Computed values

r2SCAN+rVV10 run on pristine GaAs(110), surface Ga atom (bonded to 3 As, and to N of the adsorbate; 0.2 Å below the adsorbate-free surface's top heavy atom) beside intact adsorbed SiMe3(NMe2), coverage 0.74 per nm² finished: shortest bond length Ga-As = 2.44 Å, longest bond length Ga-As = 2.53 Å, bond length Ga-N (to the adsorbate) = 2.17 Å